Compound; Space group; Case; Functional; Remark; Computed energy gap [eV]; experiment
BaSnS2; #14; using the r2SCAN-rVV10 relaxed structure; CAM-B3LYP; -; 5.0; band gap 2.4 eV (monoclinic)
Nd3Ga3Ge2O10S3; #190; -; PBE0; 4f levels left out; 5.3; -